Simulation summary

## SnGeS₃Se [C2/m], Br substituting for S (Br_S) (next to 1 Ge and 2 Sn), substituted fraction x = 1/12
r2SCAN+D3(BJ)+SOC results
remark: doubtful: it includes the strain energy of another functional's geometry
substitutional energy: -0.4 eV

## Hf₂SSeTe₂ [P3m1], Zr substituting for Hf (Zr_Hf) (site 2 of 4), substituted fraction x = 1/12
PET-OMAD-S (machine-learned potential) results
remark: doubtful: it includes the strain energy of another functional's geometry
substitutional energy: -0.2 eV

## HfZr3O8 [Pmm2], Nb substituting for Zr (site 2 of 2), 1 in 12
RPBE results
remark: doubtful: it includes the strain energy of another functional's geometry
substitutional energy: 3.2 eV

## NbTiSi₄ [F222], Hf substituting for Ti (Hf_Ti), substituted fraction x = 1/6
PBE results
remark: doubtful: it includes the strain energy of another functional's geometry
substitutional energy: 0.2 eV

## WVS4 [P-6m2], In substituting for W, 1 in 4
PET-OMat-S (machine-learned potential) results
remark: doubtful: it includes the strain energy of another functional's geometry
substitutional energy: 4.7 eV

## Sn₃MoS₈ [R3̄m], Al substituting for Sn (Al_Sn), substituted fraction x = 1/6
PBE results
substitutional energy: -1.3 eV

## Pt₃NaB [P6/mmm], Ga substituting for Pt (Ga_Pt), substituted fraction x = 1/18
PET-OMat-S (machine-learned potential) results
substitutional energy: 0.1 eV

## Ga₂InAsSb₂ [P3m1], Sn substituting for Sb (Sn_Sb) (next to 1 Ga and 3 In), substituted fraction x = 1/8
PET-OMat-S (machine-learned potential) results
substitutional energy: 0.6 eV

## WTaTi₂N₄ [P3m1], B substituting for N (B_N) (next to 3 Ti and 3 W), substituted fraction x = 1/16
PBEsol results
substitutional energy: 2.0 eV

## orthorhombic RuB₂, Pd substituting for Ru (Pd_Ru), substituted fraction x = 1/16
PBEsol results
substitutional energy: 2.2 eV

## TaS2, I substituting for S in a sheet, 1 in 24
PBE results
substitutional energy: 0.2 eV

## W4S7Se [P3m1], Cl substituting for S (site 1 of 7), 1 in 28
MACE-MPA-0+D3(BJ) (machine-learned potential) results
substitutional energy: 0.6 eV

## TaWSi2C4 [P3m1], N substituting for C (next to 3 Si and 1 Ta), 1 in 16
PBE results
substitutional energy: -1.3 eV

## Ge₃Si₃N₈ [P31c], Al substituting for Si (Al_Si), substituted fraction x = 1/6
PET-OMat-S (machine-learned potential) results
substitutional energy: 0.8 eV

## GaAl2N3 [P3m1], In substituting for Ga (site 2 of 2), 1 in 8
LDA results
remark: doubtful: it includes the strain energy of another functional's geometry
substitutional energy: 1.9 eV

## ZrTi₂CN₂ [I4/mmm], Fe substituting for Ti (Fe_Ti), substituted fraction x = 1/10
SevenNet-0 (machine-learned potential) results
substitutional energy: 3.6 eV

## cubic La2O3 [Ia-3], Y substituting for La (site 2 of 2), 1 in 16
PBEsol results
substitutional energy: -0.3 eV

## InGa2P2As [P3m1], Ge substituting for P (next to 3 Ga and 1 In), 1 in 8
PBE results
remark: doubtful: it includes the strain energy of another functional's geometry
substitutional energy: 1.3 eV

## C15 V₂Zr [Fd3̄m], Ta substituting for Zr (Ta_Zr), substituted fraction x = 1/8
SevenNet-l3i5 (machine-learned potential) results
substitutional energy: -0.5 eV

## In₂SrBaO₅ [Cc], Pb substituting for Ba (Pb_Ba), substituted fraction x = 1/4
PET-MAD-S 1.6 (machine-learned potential) results
substitutional energy: 4.1 eV

## AlPdLi₂ [F4̄3m], Hg substituting for Al (Hg_Al), substituted fraction x = 1/8
MACE-MPA-0 (machine-learned potential) results
substitutional energy: 0.5 eV

## tetragonal TiSrO₃, Ta substituting for Ti (Ta_Ti), substituted fraction x = 1/8
AM05 results
remark: doubtful: it includes the strain energy of another functional's geometry
substitutional energy: 0.7 eV

## SnSi₂Ge₃ [Cm], Sb substituting for Ge (Sb_Ge) (next to 2 Si and 2 Sn), +2.4% biaxial strain in the (001) plane, 1/15 doping
PBEsol results
remark: doubtful: it includes the strain energy of another functional's geometry
substitutional energy: 0.6 eV

## In₆As₅Sb [P3m1], Ge substituting for As (Ge_As) (site 1 of 5), substituted fraction x = 1/15
PBEsol results
substitutional energy: 1.0 eV